Task: estimate the PBE result for CdP2 in No. 33.
Answer: net magnetization 0.00 μ_B/atom